Simulation summary

[rev-vdW-DF2] AlH2(N(CH3)3)* → AlH(N(CH3)3)* + H* on Al/Rh-terminated RhAl(110) (remark: this method missed its lab check): activation energy (Ea) relative to the adsorbed reactant state = 0.07 eV